DFT results

Q: What does LDA give for Hf2TiIrO8 (space group C2/m) (-4.5% biaxial strain in the (001) plane)?
A: The net moment is 0.05 μB/atom.

Q: What does GGA-PBEsol give for MgPbSSe (space group R3m, no. 160) (ε_[0001] = -2.4%, uniaxial)?
A: The lattice constant a is 4.017 Å, the lattice constant c is 19.51 Å, the density is 6.259 g/cm³, the mean distance to the nearest neighbour is 2.755 Å, the shortest distance from Pb to its first shell of neighbours is 2.957 Å and the longest distance from Pb to its first shell of neighbours is 2.990 Å.

Q: What does PET-MAD-S 1.6 (machine-learned potential) give for CuCl (space group F-43m, no. 216) (using the CuBr cell parameters)?
A: The bulk modulus is 20 GPa.
Experiment gives unstrained CuCl (sphalerite, F-43m) a bulk modulus of 39.3 GPa.

Task: estimate the HSE06+BSE result for WMoO6 (space group R3m, no. 160) ((0001) biaxial strain, ε = -0.5%).
Answer: binding energy of the lowest direct exciton 0.578 eV and refractive index at 589 nm with excitons 2.423